Calculated properties

## low-density amorphous structure of InGaZnO4 at 5.24 grams per cubic centimetre, H atom (of a hydroxyl; nearest O at 0.976 and 2.00 Å; its O has Zn at 2.08 Å (which has 4 O), In at 2.21 Å (6 O), In at 2.47 Å (6 O)) at an O vacancy holding two H (charge +2; as one H on metal and a hydroxyl; the missing O was bonded to 1 In, 1 Ga and 1 Zn; nearest metals Ga at 1.6 Å, Zn at 2.0 Å, Zn at 3.0 Å, In at 3.0 Å and In at 3.6 Å)
HSE06 on r2SCAN geometries results
remark: such values missed their lab check, which had only other elements; a learned potential made the glass
nuclear quadrupole coupling constant C_Q of ²H: 0.269 MHz
asymmetry ηQ of the quadrupole coupling tensor: 0.05